Calculations on the (001) facet of HfSnSe4 (space group I41/a) (6.9 Å film) with PBEsol yield a work function of 5.86 eV. With PW91, we obtain for the (001) surface of TiSe (space group Pnma) (6.3 Å film) a work function of 4.05 eV. Calculations on the (10-10) facet of TiMoN2 (space group P-3m1) (4.9 Å film) with PBEsol yield a work function of 4.38 eV. With PBE, we obtain for a (0001) film of Zr3CN (about 10 Å thick, with B for the outermost C) a work function of 4.94 eV. With PBEsol, we obtain for a thin (10-10)-oriented layer of Ta2C (about 8 Å thick, with V for the outermost Ta) a work function of 3.43 eV. Calculations on a two-dimensional crystal of MnBi2S2Te2 (space group R3m) (2 layers) with rev-vdW-DF2 (remark: doubtful) yield a work function of 3.97 eV. Calculations on a thin (010)-oriented layer of AlBN2 (about 10 Å thick (on the ordered crystal's own axes), with In for the outermost Al) with PBE+D4 yield a work function of 4.11 eV. Calculations on the (100) facet of LaScGe (space group I4/mmm) (8.6 Å film) with PBEsol yield a work function of 3.00 eV. With PBEsol, we obtain for the (111) surface of α-Sn (space group Fd-3m) (15.1 Å film, hydrogen-capped) a work function of 4.50 eV. With r2SCAN, we obtain for the (100) facet of LaRuSi3 (space group I4mm) (6.4 Å film) a work function of 3.98 eV. With PBE, we obtain for the (110) facet of Ti2ZnSi (space group Pmmm) (8.9 Å film) a work function of 4.49 eV. Calculations on the (001) facet of FeSi-type RuSi (9.5 Å film) with LDA yield a work function of 4.90 eV. With LDA, we obtain for the (110) surface of TiCrN2 (space group P4/mmm) (8.4 Å film) a work function of 3.78 eV. Calculations on a two-dimensional crystal of HfVSe2Te2 (space group Pm) (1 layer) with PBE (remark: doubtful) yield a work function of 5.13 eV. Calculations on the (11-20) facet of PdAuCuSn2 (space group P3m1) (6.7 Å film) with r2SCAN yield a work function of 4.49 eV. With r2SCAN, we obtain for the (110) surface of MgTaN2 (space group P4/mmm) (6.5 Å film) (remark: doubtful) a work function of 2.43 eV. With PBEsol, we obtain for the (11-20) facet of IrCu (space group P-6m2) (4.0 Å film) a work function of 4.59 eV. With LDA, we obtain for the (100) surface of MnP-type WP (space group Pnma) (5.7 Å film) a work function of 5.29 eV. With PBEsol, we obtain for the (110) facet of ZrTi2N3 (space group I4/mmm) (8.7 Å film) a work function of 2.53 eV. Calculations on the (0001) facet of Cu3Sn (space group P63/mmc) (10.8 Å film) with PBEsol+D3 yield a work function of 4.63 eV. Calculations on the (111) facet of AuBi2 (space group Fm-3m) (16.4 Å film) with PBEsol yield a work function of 4.15 eV. With r2SCAN, we obtain for the (10-11) facet of Ir4Cd (space group R-3m) (7.1 Å film) a work function of 4.83 eV. Calculations on a (11-20) film of CoFe (about 9 Å thick, with Mn for the outermost Fe) with PBE (remark: doubtful: the cells may differ in a second way, such as a distortion that only some of them made, so their differences needn't come from the stated change) yield a work function of 3.83 eV. Calculations on the (11-20) facet of ordered Ge1.5Si1.5C (space group P3m1) (6.7 Å film) with PBE yield a work function of 4.29 eV. Calculations on the (100) facet of C54-TiSi2 (3.6 Å film) with LDA yield a work function of 4.12 eV. In experiments on TiSi2 (Fddd), the work function is 3.95 eV. With PBE, we obtain for the (11-20) facet of CoAg (space group R-3m) (8.1 Å film) a work function of 4.14 eV. With PBE, we obtain for the (010) surface of PtPd2Hg (space group C2/m) (7.3 Å film) a work function of 4.74 eV. With PBE, we obtain for the (11-20) facet of beta-Nb2N (7.8 Å film) a work function of 3.53 eV. Calculations on a two-dimensional crystal of VCrO2Cl2 (space group Pmm2) (2 layers) with rev-vdW-DF2 (remark: doubtful) yield a work function of 5.56 eV. With PBEsol, we obtain for a (10-10) film of GeTe (about 7 Å thick, with Se for the outermost Te) a work function of 4.65 eV. With PBE, we obtain for a (001) film of ZrC (about 9 Å thick, with Ta for the outermost Zr) (remark: doubtful) a work function of 3.96 eV. With PBEsol, we obtain for a (10-10) film of NiCdSn2 (about 7 Å thick (on the ordered crystal's own axes), with Ge for the outermost Sn) a work function of 4.34 eV.